DFT results

wurtzite AlN with B on 8.33% of the cation sites, with the dopants filling adjacent basal planes in turn, stress-free, Al44B4N48 cell, uniform polarization reversal through the layered hexagonal structure by r2SCAN+rVV10 → ferroelectric polarization P_s along c, half of the total reversal 2P_s 139.6 μC/cm2, average anion displacement during polarization switching, measured against the cations 1.174 Å, effective anion charge averaged over the switching path -2.97 e
fluorinated (101̄0) facet of wurtzite-phase ZnO carrying 11.9 F per square nanometre, ligand transfer F* + HI → I* + HF, which hands I to a top Zn atom (originally bonded to 4 F and 1 O), 1.34 nm² supercell by r2SCAN+rVV10 (remark: the surface is metastable, as it has a lower form) → net Bader charge on the reacting Zn atom at the saddle point 1.46 e, net Bader charge on the reacting F atom at the saddle point -0.73 e, net Bader charge on the reacting H atom at the saddle point 0.39 e, net Bader charge on the reacting I atom at the saddle point -0.30 e
the gas-phase ion-pair formation e⁻ + GeCl(NH2) → GeCl⁺ + NH2⁻ + e⁻ by ωB97M-V//ωB97X-D3(BJ) (remark: not checked against measurements) → thermodynamic threshold (T = 0 K) 10.39 eV
alpha-Al₂O₃, pair made of N replacing O and N replacing O, charge-state-specific ground-state geometry by r2SCAN (remark: not checked against measurements) → relaxation volume at charge +2, Fermi level at the top of the valence band 8.3 Å³, Ω_rel for q = +2 with E_F at the conduction-band minimum 24.2 Å³
free-standing α-Ga₂O₃(112̄0) slab (corundum, R3̄c) with 6 cation layers, 2 adsorbed HF per face per 39 Å² surface unit cell, indices based on a 5.0 × 5.0 × 13.4 Å unit cell by r2SCAN+rVV10 (remark: not checked against measurements) → mean bond length in cation plane 1 from each surface, averaged over both sides 1.949 Å, mean bond length in cation plane 2 from each surface, averaged over both sides 1.980 Å, mean bond length in cation plane 3 from each surface, averaged over both sides 1.984 Å
a-In-Ga-Zn-O (In:Ga:Zn = 2:1:1) containing an O_i defect, Fermi level at the CBM, chemical potential set by ½O₂, site forming a peroxide-type O–O dimer in the 0 charge state, one atom with bond lengths of 2.01 Å to Ga and 2.18 Å to In, the other 2.20, 2.21 and 2.60 Å to In by DD-PBE0 (remark: a learned potential made the glass; not checked against measurements, and a related check on crystals missed; a single hole may be bound too weakly; one site in one model) → defect formation energy, q = -1 0.20 eV
thermal ALD of Mo on Mo(110) from MoCl4, then Zn(C2H5)2, doses: 10 Pa for 2 s then 100 Pa for 10 s, with 5 s purges by a mean-field microkinetic model on optB88-vdW//rev-vdW-DF2 (worse than guessing on published processes) (remark: this model missed its lab check; no growth of Mo, with solid C favoured; that may be false, as this functional puts deposition too far uphill) → net Mo growth per cycle at 100 °C 0.00 atoms/nm², net Mo growth per cycle at 200 °C 0.00 atoms/nm², net Mo growth per cycle at 300 °C 0.00 atoms/nm², net Mo growth per cycle at 400 °C 0.00 atoms/nm²
MFM capacitor at V = 0 (film: Pca21 Hf₀.₅Zr₀.₅O₂ (111), both electrodes: Ru (0001)), 6 cation planes thick, ordered alloy, hcp Ru strained to fit the film, abrupt single-domain model, polarization counted from cubic fluorite, with W in place of all the outermost cations and 1 O added for each outermost cation at its top interface, at the bottom electrode by RPBE on r2SCAN+rVV10 geometries (remark: the same calculation in r2SCAN+rVV10 missed its lab check; includes any change in the interface's bonding) → n-type Schottky barrier for P away from the electrode relative to P toward it -0.19 eV